r2SCAN + SOC run on ErAgGe (P-62m), electrons (remark: The undoped crystal's own electrons and holes change the coefficient by 10 μV/K or more up to 10²⁰ per cm³ at 300 K, up to 10²¹ at 600 K and up to 10²¹ at 900 K, and the second set's often at heavier doping and lower temperature too. Those values hang on the overlap, and on giving electrons and holes the same relaxation time. r2SCAN can close a real gap. In the DFT code and without spin-orbit coupling, HSE06 gives these bands no gap) finished: absolute Seebeck coefficient S(T = 900 K) at doping level N = 1e+18 cm⁻³ = -8 μV/K, absolute Seebeck coefficient S(T = 900 K) at doping level N = 1e+19 cm⁻³ = -8 μV/K, absolute Seebeck coefficient S(T = 900 K) at doping level N = 1e+20 cm⁻³ = -14 μV/K, absolute Seebeck coefficient S(T = 900 K) at doping level N = 1e+21 cm⁻³ = -37 μV/K
r2SCAN + SOC run on Cu2ZrTeSeS (C2/m), electrons (remark: The undoped crystal's own electrons and holes change the coefficient by 10 μV/K or more up to 10¹⁸ per cm³ at 300 K, up to 10¹⁹ at 600 K and up to 10²⁰ at 900 K, and the second set's often at heavier doping and lower temperature too. Those values, of which some even have their sign reversed, hang on the gap, and on giving electrons and holes the same relaxation time. r2SCAN usually makes a gap too narrow. HSE06 gives these bands a gap of 0.70 eV) finished: absolute Seebeck coefficient S(T = 900 K) at doping level N = 1e+18 cm⁻³ = 116 μV/K, absolute Seebeck coefficient S(T = 900 K) at doping level N = 1e+19 cm⁻³ = 49 μV/K, absolute Seebeck coefficient S(T = 900 K) at doping level N = 1e+20 cm⁻³ = -207 μV/K, absolute Seebeck coefficient S(T = 900 K) at doping level N = 1e+21 cm⁻³ = -79 μV/K
r2SCAN + SOC run on PbTi4(PO4)6 (R-3), electrons (remark: The electrons are so heavy that they may hop rather than move in bands, which the calculation assumes) finished: absolute Seebeck coefficient S(T = 900 K) at doping level N = 1e+18 cm⁻³ = -900 μV/K, absolute Seebeck coefficient S(T = 900 K) at doping level N = 1e+19 cm⁻³ = -701 μV/K, absolute Seebeck coefficient S(T = 900 K) at doping level N = 1e+20 cm⁻³ = -503 μV/K, absolute Seebeck coefficient S(T = 900 K) at doping level N = 1e+21 cm⁻³ = -304 μV/K
r2SCAN + SOC run on In6Ca2BaO12 (P-6, No. 174), p-type carriers (remark: The holes are so heavy that they may hop rather than move in bands, which the calculation assumes) finished: absolute Seebeck coefficient S(T = 900 K) at doping level N = 1e+18 cm⁻³ = 891 μV/K, absolute Seebeck coefficient S(T = 900 K) at doping level N = 1e+19 cm⁻³ = 693 μV/K, absolute Seebeck coefficient S(T = 900 K) at doping level N = 1e+20 cm⁻³ = 494 μV/K, absolute Seebeck coefficient S(T = 900 K) at doping level N = 1e+21 cm⁻³ = 298 μV/K
r2SCAN + SOC run on SnF3 (Fm-3m, No. 225), p-type carriers finished: absolute Seebeck coefficient S(T = 900 K) at doping level N = 1e+18 cm⁻³ = 777 μV/K, absolute Seebeck coefficient S(T = 900 K) at doping level N = 1e+19 cm⁻³ = 578 μV/K, absolute Seebeck coefficient S(T = 900 K) at doping level N = 1e+20 cm⁻³ = 380 μV/K, absolute Seebeck coefficient S(T = 900 K) at doping level N = 1e+21 cm⁻³ = 178 μV/K
HSE06 + SOC run on Ag2MoO4 (Fd-3m), holes finished: absolute Seebeck coefficient S(T = 900 K) at doping level N = 1e+18 cm⁻³ = 847 μV/K, absolute Seebeck coefficient S(T = 900 K) at doping level N = 1e+19 cm⁻³ = 648 μV/K, absolute Seebeck coefficient S(T = 900 K) at doping level N = 1e+20 cm⁻³ = 451 μV/K, absolute Seebeck coefficient S(T = 900 K) at doping level N = 1e+21 cm⁻³ = 259 μV/K
r2SCAN + SOC run on Ta2Ca3O8 (C2/c, No. 15), p-type carriers finished: absolute Seebeck coefficient S(T = 900 K) at doping level N = 1e+18 cm⁻³ = 774 μV/K, absolute Seebeck coefficient S(T = 900 K) at doping level N = 1e+19 cm⁻³ = 575 μV/K, absolute Seebeck coefficient S(T = 900 K) at doping level N = 1e+20 cm⁻³ = 376 μV/K, absolute Seebeck coefficient S(T = 900 K) at doping level N = 1e+21 cm⁻³ = 171 μV/K
r2SCAN + SOC run on CsIOF4 (Pnma, No. 62), p-type carriers (remark: The holes are so heavy that they may hop rather than move in bands, which the calculation assumes) finished: absolute Seebeck coefficient S(T = 900 K) at doping level N = 1e+18 cm⁻³ = 896 μV/K, absolute Seebeck coefficient S(T = 900 K) at doping level N = 1e+19 cm⁻³ = 697 μV/K, absolute Seebeck coefficient S(T = 900 K) at doping level N = 1e+20 cm⁻³ = 499 μV/K, absolute Seebeck coefficient S(T = 900 K) at doping level N = 1e+21 cm⁻³ = 301 μV/K
r2SCAN + SOC run on cubic YOF (F-43m, No. 216), p-type carriers finished: absolute Seebeck coefficient S(T = 900 K) at doping level N = 1e+18 cm⁻³ = 991 μV/K, absolute Seebeck coefficient S(T = 900 K) at doping level N = 1e+19 cm⁻³ = 792 μV/K, absolute Seebeck coefficient S(T = 900 K) at doping level N = 1e+20 cm⁻³ = 594 μV/K, absolute Seebeck coefficient S(T = 900 K) at doping level N = 1e+21 cm⁻³ = 396 μV/K
r2SCAN + SOC run on BiTeSe (C2/m, No. 12), electrons in the conduction band (remark: The undoped crystal's own electrons and holes change the coefficient by 10 μV/K or more up to 10¹⁸ per cm³ at 300 K, up to 10¹⁹ at 600 K and up to 10²⁰ at 900 K, and the second set's often at heavier doping and lower temperature too. Those values hang on the gap, and on giving electrons and holes the same relaxation time. r2SCAN usually makes a gap too narrow. HSE06 gives these bands a gap of 0.33 eV) finished: absolute Seebeck coefficient S(T = 900 K) at doping level N = 1e+18 cm⁻³ = -9 μV/K, absolute Seebeck coefficient S(T = 900 K) at doping level N = 1e+19 cm⁻³ = -53 μV/K, absolute Seebeck coefficient S(T = 900 K) at doping level N = 1e+20 cm⁻³ = -230 μV/K, absolute Seebeck coefficient S(T = 900 K) at doping level N = 1e+21 cm⁻³ = -122 μV/K
HSE06 + SOC run on BaZr4(PO4)6 (R-3), holes (remark: The holes are so heavy that they may hop rather than move in bands, which the calculation assumes) finished: absolute Seebeck coefficient S(T = 900 K) at doping level N = 1e+18 cm⁻³ = 860 μV/K, absolute Seebeck coefficient S(T = 900 K) at doping level N = 1e+19 cm⁻³ = 662 μV/K, absolute Seebeck coefficient S(T = 900 K) at doping level N = 1e+20 cm⁻³ = 463 μV/K, absolute Seebeck coefficient S(T = 900 K) at doping level N = 1e+21 cm⁻³ = 265 μV/K
HSE06 + SOC run on Sn2Se3S (P-1), holes finished: absolute Seebeck coefficient S(T = 900 K) at doping level N = 1e+18 cm⁻³ = 409 μV/K, absolute Seebeck coefficient S(T = 900 K) at doping level N = 1e+19 cm⁻³ = 578 μV/K, absolute Seebeck coefficient S(T = 900 K) at doping level N = 1e+20 cm⁻³ = 385 μV/K, absolute Seebeck coefficient S(T = 900 K) at doping level N = 1e+21 cm⁻³ = 190 μV/K
HSE06 + SOC run on InZnAgF6 (P-31c, No. 163), electrons in the conduction band finished: absolute Seebeck coefficient S(T = 900 K) at doping level N = 1e+18 cm⁻³ = -548 μV/K, absolute Seebeck coefficient S(T = 900 K) at doping level N = 1e+19 cm⁻³ = -352 μV/K, absolute Seebeck coefficient S(T = 900 K) at doping level N = 1e+20 cm⁻³ = -170 μV/K
HSE06 + SOC run on cubic WMgSr2O6, electrons in the conduction band finished: absolute Seebeck coefficient S(T = 900 K) at doping level N = 1e+18 cm⁻³ = -808 μV/K, absolute Seebeck coefficient S(T = 900 K) at doping level N = 1e+19 cm⁻³ = -609 μV/K, absolute Seebeck coefficient S(T = 900 K) at doping level N = 1e+20 cm⁻³ = -411 μV/K, absolute Seebeck coefficient S(T = 900 K) at doping level N = 1e+21 cm⁻³ = -212 μV/K
HSE06 + SOC run on Cu2SiSe2S (Cmc2_1, No. 36), electrons in the conduction band finished: absolute Seebeck coefficient S(T = 900 K) at doping level N = 1e+18 cm⁻³ = -689 μV/K, absolute Seebeck coefficient S(T = 900 K) at doping level N = 1e+19 cm⁻³ = -491 μV/K, absolute Seebeck coefficient S(T = 900 K) at doping level N = 1e+20 cm⁻³ = -296 μV/K, absolute Seebeck coefficient S(T = 900 K) at doping level N = 1e+21 cm⁻³ = -120 μV/K
HSE06 + SOC run on Sr3SeS2 (Immm, No. 71), p-type carriers finished: absolute Seebeck coefficient S(T = 900 K) at doping level N = 1e+18 cm⁻³ = 686 μV/K, absolute Seebeck coefficient S(T = 900 K) at doping level N = 1e+19 cm⁻³ = 489 μV/K, absolute Seebeck coefficient S(T = 900 K) at doping level N = 1e+20 cm⁻³ = 297 μV/K, absolute Seebeck coefficient S(T = 900 K) at doping level N = 1e+21 cm⁻³ = 141 μV/K